DFT results

1. CaMg2Bi2 [P-3m1]: r2SCAN+rVV10 distance to the next valence band 0.04 eV
2. triclinic SrAs2S4 [P1, no. 1]: r2SCAN+rVV10 distance to the next valence band 0.44 eV
3. orthorhombic La2MgS4 [Pnma, no. 62]: r2SCAN+rVV10 distance to the next valence band 0.00 eV
4. tetragonal Cs2HfI2Br4 [I4/mmm, no. 139]: r2SCAN+rVV10 distance to the next valence band 0.00 eV